Simulation summary

YPd6Sb in P4/mmm was studied in optPBE-vdW, where its density of electronic states g(E) within roughly 0.4 eV on either side of the Fermi level equals 0.472 states/eV per atom.
Within PBEsol, C_i[0] in NbO-type molybdenum mononitride (supercell size: 24 atoms) is found to have a density of electronic states g(E) within roughly 0.4 eV on either side of the Fermi level of 0.331 states/eV per atom.
Vanadium substituting for Pt in L10 NiPt (1/16 substitution) was studied in PBEsol, where its density of electronic states g(E) within roughly 0.4 eV on either side of the Fermi level equals 1.505 states/eV per atom, its near-EF spin polarization equals -22.11 %, its net spin magnetisation per cell equals 9.77 μ_B and its maximum atom-resolved spin moment equals 0.494 μ_B.
A neutral Ca-on-Ru antisite in CaRu2C2 in I4/mmm (25-atom cell) was studied in PBEsol, where its density of electronic states g(E) within roughly 0.4 eV on either side of the Fermi level equals 0.397 states/eV per atom.
Within r²SCAN-L, W_Zr in Zr2Al3 in Fdd2 (1/12 substitution) is found to have a density of electronic states g(E) within roughly 0.4 eV on either side of the Fermi level of 0.471 states/eV per atom.
La_Y in YPtSn in P31m (1/9 substitution) was studied in r²SCAN+SOC, where its density of electronic states g(E) within roughly 0.4 eV on either side of the Fermi level equals 0.313 states/eV per atom.
Zr substituting for Ca in CaMgY2Au4 in R-3m (1 in 4) was studied in N12, where its density of electronic states g(E) within roughly 0.4 eV on either side of the Fermi level equals 0.592 states/eV per atom.
Sc_Ca in CaTiSb2 in R3m (1/7 substitution) was studied in HSE06, where its density of electronic states g(E) within roughly 0.4 eV on either side of the Fermi level equals 0.373 states/eV per atom.
CsTcCl6 in R-3m was studied in r²SCAN (remark: doubtful: the average over energy may be far from the value at the Fermi level itself, and can even change the other way), where its density of electronic states g(E) within roughly 0.4 eV on either side of the Fermi level equals 0.908 states/eV per atom.
Ru_Hf (6-fold site) in Hf3Ge2 in P4/mbm (1/18 substitution) was studied in HSE06, where its density of electronic states g(E) within roughly 0.4 eV on either side of the Fermi level equals 0.459 states/eV per atom.
A neutral N vacancy in Zr4N in Pm-3m (40-atom cell) was studied in vdW-DF3-opt2, where its density of electronic states g(E) within roughly 0.4 eV on either side of the Fermi level equals 0.900 states/eV per atom.
Pt_Co in chi-WCo3 (1/18 substitution) was studied in r²SCAN, where its density of electronic states g(E) within roughly 0.4 eV on either side of the Fermi level equals 0.613 states/eV per atom, its near-EF spin polarization equals 2.62 %, its net spin magnetisation per cell equals 9.757 μ_B and its maximum atom-resolved spin moment equals 0.817 μ_B.
As_Se (site 4 of 4) in TaW3Se8 in Imm2 (1/16 substitution) was studied in HSE06+D3(BJ), where its density of electronic states g(E) within roughly 0.4 eV on either side of the Fermi level equals 0.191 states/eV per atom.
Au_Ag in PtAg3 in Pm-3m (1/24 substitution) was studied in OFR2, where its density of electronic states g(E) within roughly 0.4 eV on either side of the Fermi level equals 0.338 states/eV per atom.
V2W3C2N3 in P3m1 was studied in BEEF-vdW, where its density of electronic states g(E) within roughly 0.4 eV on either side of the Fermi level equals 0.264 states/eV per atom.
Within r²SCAN+D4, a neutral Al vacancy (next to 4 Ag and 8 Al) in Ag6Al5 in Cm (33-atom cell) is found to have a density of electronic states g(E) within roughly 0.4 eV on either side of the Fermi level of 0.292 states/eV per atom.
Sc2Al4As5Se in C2 was studied in PBEsol, where its density of electronic states g(E) within roughly 0.4 eV on either side of the Fermi level equals 0.208 states/eV per atom, its Hill-averaged shear modulus GH equals 43.40 GPa, its E_VRH equals 111.5 GPa, its formation energy referenced to the C2/m phases of Sc6As5Se and Al6As5Se equals 82.06 meV atom⁻¹, its ν_VRH equals 0.284 and its polycrystalline longitudinal elastic wave velocity vl equals 5.505 km s⁻¹.
H_i[0] in NaSrTa2O6 in Cmmm (supercell size: 30 atoms) was studied in PBEsol, where its density of electronic states g(E) within roughly 0.4 eV on either side of the Fermi level equals 0.156 states/eV per atom.
Zn_Au (next to 3 Au and 4 In) in Au3In4Bi3 in P3m1 (1/9 substitution) was studied in AM05, where its density of electronic states g(E) within roughly 0.4 eV on either side of the Fermi level equals 0.413 states/eV per atom.
Within r²SCAN, P_N (site 2 of 2) in γ-Nb4N3 in I4/mmm (1/15 substitution) is found to have a density of electronic states g(E) within roughly 0.4 eV on either side of the Fermi level of 0.414 states/eV per atom.
Au_Ag[0] in PtAu4Ag in Cmmm (supercell size: 36 atoms) was studied in r²SCAN, where its density of electronic states g(E) within roughly 0.4 eV on either side of the Fermi level equals 0.280 states/eV per atom.
Within PBEsol, v_C[0] (next to 3 Si and 1 Sn) in Sn2Si4C3Ge3 in P1 (supercell size: 24 atoms) is found to have a density of electronic states g(E) within roughly 0.4 eV on either side of the Fermi level of 0.164 states/eV per atom.
Ti3Bi in Pm-3n was studied in r²SCAN-L, where its density of electronic states g(E) within roughly 0.4 eV on either side of the Fermi level equals 1.499 states/eV per atom.
Within r²SCAN, Ag_Cu in Ca2LaCu in P4mm (1/8 substitution) is found to have a density of electronic states g(E) within roughly 0.4 eV on either side of the Fermi level of 1.057 states/eV per atom.
Within PBEsol, ScRh3Si7 in R-3c is found to have a density of electronic states g(E) within roughly 0.4 eV on either side of the Fermi level of 0.220 states/eV per atom.
Bi_i[0] in ikunolite (Bi4S3) in R-3m (supercell size: 28 atoms) was studied in r²SCAN+D3(BJ)-ATM, where its density of electronic states g(E) within roughly 0.4 eV on either side of the Fermi level equals 0.186 states/eV per atom.
Within r²SCAN, Ni_Pt in Nb2Mn3Pt in R-3m (1/4 substitution) is found to have a density of electronic states g(E) within roughly 0.4 eV on either side of the Fermi level of 0.937 states/eV per atom.
F_N (site 3 of 8) in Cr2WMoN4 in P3m1 (4.17% F doping) was studied in HSE06 (remark: doubtful: the cell isn't fully relaxed), where its density of electronic states g(E) within roughly 0.4 eV on either side of the Fermi level equals 0.335 states/eV per atom.
Pb_Ge in scandium monogermanide in Pnma (6.25% Pb doping) was studied in HSE06, where its density of electronic states g(E) within roughly 0.4 eV on either side of the Fermi level equals 0.370 states/eV per atom.
Within HSE06, a neutral Cu vacancy (site 3 of 5) in AgCu9 in Cmmm (50-atom cell) is found to have a density of electronic states g(E) within roughly 0.4 eV on either side of the Fermi level of 0.203 states/eV per atom.
Within HSE06, v_Y[0] (3-fold site) in Y3Si in Pnma (supercell size: 32 atoms) is found to have a density of electronic states g(E) within roughly 0.4 eV on either side of the Fermi level of 0.835 states/eV per atom.
Within HSE06, Fe3Al4 in C2/m is found to have a density of electronic states g(E) within roughly 0.4 eV on either side of the Fermi level of 0.214 states/eV per atom, a near-EF spin polarization of -16.82 % and a maximum atom-resolved spin moment of 2.648 μ_B.